Al3P2Sb in I-4m2 was studied in PBEsol, where its mean atomic volume equals 23.1 Å³ per atom.
seleninyl difluoride (SeOF2) in Pca21, no. 29 (at 8 GPa) was studied in HSE06+D3(BJ), where its calculated band gap equals 4.85 eV.
Within r²SCAN, AgCuMgSnTe4 in I-4 is found to have a mean atomic volume of 31.7 Å³ per atom.
YCu3B2 in P6/mmm was studied in r2SCAN+SOC, where its mean atomic volume equals 11.9 Å³ per atom.
BaMgGa3 in I-4m2, no. 119 was studied in TM (remark: doubtful: the cell isn't fully relaxed), where its mean atomic volume equals 22.8 Å³ per atom.
HfPt2Ga in P63/mmc, no. 194 was studied in PBEsol, where its mean density of states in a window of roughly ±0.2 eV centred on E_F equals 0.422 states/eV per atom.
Sn4SSeTe2 in Pmm2, no. 25 was studied in PET-MAD-S 1.6 (machine-learned potential), where its mean atomic volume equals 29.8 Å³ per atom.
Within SevenNet-0 (machine-learned potential), Fe2Ga2Ge in P-3m1, no. 164 (remark: not the ground state) is found to have a bulk elastic modulus of 88 GPa.
In8P4As3Sb in P3m1, no. 156 was studied in AM05, where its formation energy from the elements equals -0.17 eV atom⁻¹.
IrPt2 in P-3m1 was studied in r²SCAN, where its bulk resistivity at room temperature equals 11.0 μΩ-cm.
CaPd2AsP3 in Imm2, no. 44 (-1.2% biaxial strain in the (001) plane) was studied in HSE12, where its energy relative to the unstrained structure equals 3.818 meV per atom and its average in-plane normal stress (+ tensile, − compressive) equals -2.673 GPa.
CuRh3Al4 in Pmmm was studied in TPSS, where its calculated band gap equals 0.00 eV.
Li2ReBr4Cl2 in P-1, no. 2 was studied in PET-OMat-S (machine-learned potential) (remark: not the ground state; doubtful: it includes the strain energy of another functional's geometry), where its formation energy from the elements equals -1.11 eV atom⁻¹.
Within r²SCAN, Pb2AlTaO6 in Fm-3m, no. 225 (at 4.5 GPa) is found to have a mean atomic volume of 11.8 Å³ per atom.
Ru3P2 in P-3m1, no. 164 was studied in MACE-MPA-0 (machine-learned potential), where its formation energy from the elements equals -0.49 eV atom⁻¹.
Within r2SCAN+D3(BJ)-ATM, CaInO2I in C2/m, no. 12 is found to have a m_e* of 0.34 m0.
Within PET-OMat-S (machine-learned potential), L12 CrPt3 in Pm-3m (+2.25% biaxial strain in the (110) plane, other dimensions held) is found to have an energy relative to the unstrained structure of 21.00 meV per atom and an average in-plane normal stress (+ tensile, − compressive) of 9.348 GPa.
Within LDA, Zn3Al2S5Se in R3, no. 146 (-1.5% biaxial strain in the (0001) plane, other dimensions held) is found to have a calculated band gap of 2.24 eV.
Within PBEsol, Ta2AlC MAX phase is found to have a mean atomic volume of 14.1 Å³ per atom.
Hf2ZrCuN in P4/mmm, no. 123 was studied in optB88-vdW, where its mean density of states in a window of roughly ±0.2 eV centred on E_F equals 0.477 states/eV per atom.
Within PBEsol, Au2HgSiS3Te in Cm (+2.25% biaxial strain in the (001) plane, other dimensions held) (remark: without LO-TO splitting) is found to have an ω_max(Γ) of 488 1/cm.
Hf2MnPd in Fm-3m, no. 225 was studied in LDA (remark: without LO-TO splitting), where its ω_max(Γ) equals 192 1/cm.
Within PBEsol, SrHgIn2Ge in I4mm, no. 107 (remark: without LO-TO splitting) is found to have an ω_max(Γ) of 190 1/cm.
stannite Cu2ZnGeS4 in I-42m was studied in r²SCAN, where its lattice constant a equals 5.281 angstrom, its unit cell dimension c equals 10.62 angstrom, its mass density equals 4.409 g/cm3 and its average nearest-neighbor distance equals 2.274 angstrom. When Cu2ZnGeS4 (I-42m) is measured, a = 5.342 Å (reported as stannite, Cu/Zn disorder likely, X-ray diffraction) and the density is 4.354 g/cm³ (stannite, 300 K, X-ray).